First-principles data

DFT-r2SCAN gives Sb2Sc (space group P4/nmm) a bulk modulus of 70 GPa.